Calculated properties

Crystal & Space group & Method & K$_{0}$ [GPa] & observed \\
\hline
MoW$_{8}$Nb$_{2}$ & C2/m & r²SCAN & 286 & - \\
CuCsS$_{6}$ & P$\bar{1}$ & r²SCAN+rVV10 & 19 & - \\
P & P2/m & r²SCAN+rVV10 & 34 & P (red): bulk modulus 10.9 GPa (298 K) \\
ZnTaTi$_{2}$ & P4/mmm & r²SCAN & 120 & - \\
AuMgSc$_{2}$ & P4/mmm & r²SCAN & 82 & - \\
CuGaCr4S8 & F-43m & r²SCAN & 97 & - \\
NbTiSr$_{2}$O$_{6}$ & P4/mmm & r²SCAN+U & 187 & - \\
Ir$_{2}$FeCr & Pmm2 & r²SCAN & 223 & - \\
HfFeIr4Zn2 & P4/mmm & r²SCAN & 239 & - \\
In$_{2}$Pd$_{4}$Mg$_{3}$ & P$\bar{3}$m1 & r²SCAN & 105 & - \\
AlInCa$_{2}$O$_{5}$ & Cmc2$_{1}$ & r²SCAN & 103 & - \\
double perovskite IrMgSm$_{2}$O$_{6}$ & - & r²SCAN & 180 & - \\
InRh$_{2}$Hf$_{2}$ & P4/mbm & r²SCAN & 160 & - \\
ScPd5Se & P4/mmm & r²SCAN & 142 & - \\
In$_{2}$K$_{3}$P$_{3}$ & Cmcm & r²SCAN+rVV10 & 27 & - \\
CoAgF$_{3}$ & P$\bar{1}$ & r²SCAN+U & 78 & - \\
Y$_{8}$CN$_{3}$S$_{4}$ & R$\bar{3}$m & r²SCAN & 122 & - \\
HfNiRh2 & P4/mmm & r²SCAN & 215 & - \\
Al$_{6}$SrBa$_{4}$ & P$\bar{6}$m2 & r²SCAN & 29 & - \\
Pt$_{9}$VSc$_{2}$ & P4/mmm & r²SCAN & 230 & - \\
monoclinic LaTi(PO4)2 & #5 & r²SCAN+U & 87 & - \\
Y2GeO5 & P21/c & r²SCAN & 123 & - \\
α-quartz SiO2 & P3221 & r²SCAN & 38 & bulk modulus 37 GPa (quartz, 298 K) \\
SrCu2F8 & C2/m & r²SCAN+rVV10 & 26 & - \\
NbMn$_{2}$S$_{6}$ & C2/m & r²SCAN+rVV10 & 40 & - \\
CsIO3 & R3m & r²SCAN & 23 & - \\
CaAg4Sb2 & R-3m & r²SCAN & 59 & - \\
Au$_{4}$HfMg$_{3}$ & P4/mmm & r²SCAN & 101 & - \\
Ga$_{2}$Co$_{3}$Y & P6/mmm & r²SCAN & 131 & - \\
Sr$_{5}$Sb$_{2}$OS & P4/mmm & r²SCAN+rVV10 & 46 & - \\
Ga$_{2}$Ba$_{3}$Si$_{2}$ & Immm & r²SCAN & 38 & - \\
La$_{3}$AsS$_{2}$ & Immm & r²SCAN+rVV10 & 81 & - \\